compound, space group, theory, remark, result
Ba4 Fe3 O12 Y1, P-1, r2SCAN+U, -, second-order elastic constant C45 -2.0 GPa; second-order elastic constant C46 -0.5 GPa; second-order elastic constant C56 4.4 GPa
Al1 Ba1 In2 Zn1, I-4m2, r2SCAN, elastically unstable, second-order elastic constant C11 63.8 GPa; second-order elastic constant C12 47.7 GPa; second-order elastic constant C13 33.6 GPa; second-order elastic constant C33 74.2 GPa; second-order elastic constant C44 -8.1 GPa; second-order elastic constant C66 25.8 GPa
Ag1 La1 Mg1 Pd1, R3m, r2SCAN, -, second-order elastic constant C11 103 GPa; second-order elastic constant C12 50.2 GPa; second-order elastic constant C13 47.0 GPa; second-order elastic constant C33 84.1 GPa; second-order elastic constant C44 23.6 GPa; second-order elastic constant C14 -2.4 GPa
Se6 Ta2 Zr1, C2/m, r2SCAN+rVV10, -, second-order elastic constant C46 19.0 GPa
As3 La2 Ni4 Sb1, P-4m2, r2SCAN, -, second-order elastic constant C11 173 GPa; second-order elastic constant C12 86.2 GPa; second-order elastic constant C13 90.2 GPa; second-order elastic constant C33 184 GPa; second-order elastic constant C44 59.0 GPa; second-order elastic constant C66 47.6 GPa
Co1 Ga4 La2 Sn2, I4/mmm, r2SCAN, -, second-order elastic constant C11 121 GPa; second-order elastic constant C12 50.8 GPa; second-order elastic constant C13 38.5 GPa; second-order elastic constant C33 133 GPa; second-order elastic constant C44 31.1 GPa; second-order elastic constant C66 38.1 GPa
Ag1 Au1 Ba1 Si1 Te4, C2, r2SCAN+rVV10, elastically unstable, second-order elastic constant C44 8.9 GPa; second-order elastic constant C55 11.0 GPa; second-order elastic constant C66 5.0 GPa; second-order elastic constant C15 -13.2 GPa; second-order elastic constant C25 0.3 GPa; second-order elastic constant C35 -9.8 GPa
Mg4 Pt1 Rh1 Si2, P-6m2, r2SCAN, -, second-order elastic constant C11 246 GPa; second-order elastic constant C12 105 GPa; second-order elastic constant C13 38.8 GPa; second-order elastic constant C33 143 GPa; second-order elastic constant C44 66.1 GPa